Q: What does r2SCAN+rVV10 give for a vacuum-separated ZrO₂ (001) slab containing 6 cation planes and constructed from the non-centrosymmetric orthorhombic structure (space group Pca2_1) (polarization along c, 1×2 cell, OH⁻-capped positive face and H⁺-capped negative face with 2 of each per cell, 1 Nb replacing Zr and 1 N replacing O per 53 Å² cell, dopants in the outermost cation layer of the OH⁻-capped face) (remark: not checked against measurements; includes a lasting rearrangement of the host)?
A: The shortest interatomic distance between Nb and N is 2.15 Å and the average change in the vectors between bonded atoms far from any dopant is 0.02 Å.